{"formula": "Pt2Cu5", "sg": "C2/m, #12", "xc": "r2SCAN, with independent particles", "film's extinction coefficient k at 248 nm": 1.67, "film's refractive index n at 248 nm": 1.53}
{"formula": "NiAs-type NiBi", "sg": "P63/mmc, #194", "xc": "r2SCAN, with independent particles", "film's extinction coefficient k at 248 nm": 2.45, "film's refractive index n at 248 nm": 1.35}
{"formula": "Ba3VO6", "sg": "Cmc21, #36", "xc": "r2SCAN with the gap of HSE06, with independent particles", "film's extinction coefficient k at 248 nm": 0.19, "film's refractive index n at 248 nm": 2.27}
{"formula": "BaZnPb", "sg": "P63/mmc, #194", "xc": "r2SCAN+rVV10, with independent particles", "film's extinction coefficient k at 248 nm": 2.17, "film's refractive index n at 248 nm": 1.62}
{"formula": "BiTi8O7", "sg": "Cmmm, #65", "xc": "r2SCAN, with independent particles", "film's extinction coefficient k at 248 nm": 1.65, "film's refractive index n at 248 nm": 1.40}
{"formula": "Y2Ir2Zn", "sg": "Immm", "xc": "r2SCAN, with independent particles", "film's extinction coefficient k at 248 nm": 2.14, "film's refractive index n at 248 nm": 1.63}
{"formula": "NaFeW2O8", "sg": "P2/c", "xc": "r2SCAN+U with the gap of HSE06, with independent particles", "film's extinction coefficient k at 248 nm": 0.58, "film's refractive index n at 248 nm": 2.70}
{"formula": "Heusler Ni2TaAl", "xc": "r2SCAN, with independent particles", "film's extinction coefficient k at 248 nm": 2.98, "film's refractive index n at 248 nm": 1.75}
{"formula": "Ca2Pd2Bi", "sg": "Immm, #71", "xc": "r2SCAN, with independent particles", "film's extinction coefficient k at 248 nm": 1.99, "film's refractive index n at 248 nm": 1.55}
{"formula": "Tl5Bi", "sg": "C2/m", "xc": "r2SCAN+rVV10, with independent particles", "film's extinction coefficient k at 248 nm": 2.33, "film's refractive index n at 248 nm": 0.86}
{"formula": "Mn2Co4GaGe", "sg": "R-3m", "xc": "r2SCAN, with independent particles", "film's extinction coefficient k at 248 nm": 2.00, "film's refractive index n at 248 nm": 1.90}
{"formula": "Ca2V3O8", "sg": "C2/m, #12", "xc": "r2SCAN+U+rVV10 with the gap of HSE06, with independent particles", "film's extinction coefficient k at 248 nm": 0.48, "film's refractive index n at 248 nm": 2.69}
{"formula": "Fe6CoAl", "sg": "P4/mmm, #123", "xc": "r2SCAN, with independent particles", "film's extinction coefficient k at 248 nm": 2.22, "film's refractive index n at 248 nm": 1.27}
{"formula": "CuMnVO4", "sg": "Cmcm, #63", "xc": "r2SCAN+U with the gap of HSE06, with independent particles", "film's extinction coefficient k at 248 nm": 1.05, "film's refractive index n at 248 nm": 2.33}
{"formula": "3R-AgFeO2", "xc": "r2SCAN+U with the gap of HSE06, with independent particles", "film's extinction coefficient k at 248 nm": 1.55, "film's refractive index n at 248 nm": 3.00}
{"formula": "PtTe2", "sg": "P-3m1, #164", "xc": "r2SCAN+D4, with independent particles", "film's extinction coefficient k at 248 nm": 1.93, "film's refractive index n at 248 nm": 1.68}
{"formula": "Y4Ni2InB6", "sg": "R-3m", "xc": "r2SCAN, with independent particles", "film's extinction coefficient k at 248 nm": 1.87, "film's refractive index n at 248 nm": 1.84}
{"formula": "Sc5ZrN4", "sg": "C2/m", "xc": "r2SCAN, with independent particles", "film's extinction coefficient k at 248 nm": 1.27, "film's refractive index n at 248 nm": 2.31}
{"formula": "Na12Hg", "sg": "Im-3, #204", "xc": "r2SCAN, with independent particles", "film's extinction coefficient k at 248 nm": 0.65, "film's refractive index n at 248 nm": 0.20}
{"formula": "B20 CoSi", "sg": "P213", "xc": "r2SCAN+rVV10, with independent particles", "film's extinction coefficient k at 248 nm": 1.81, "film's refractive index n at 248 nm": 3.30}
{"formula": "Nb4CN3", "sg": "R-3m, #166", "xc": "r2SCAN, with independent particles", "film's extinction coefficient k at 248 nm": 1.64, "film's refractive index n at 248 nm": 2.69}
{"formula": "BaMn3O6", "sg": "C2/m, #12", "xc": "r2SCAN, with independent particles", "film's extinction coefficient k at 248 nm": 0.93, "film's refractive index n at 248 nm": 2.00}
{"formula": "Rb2CoF4", "sg": "I4/mmm, #139", "xc": "r2SCAN with the gap of HSE06, with independent particles", "film's extinction coefficient k at 248 nm": 0.00, "film's refractive index n at 248 nm": 1.50}
{"formula": "AcPd2Tl", "sg": "Pmma, #51", "xc": "r2SCAN, with independent particles", "film's extinction coefficient k at 248 nm": 1.94, "film's refractive index n at 248 nm": 1.43}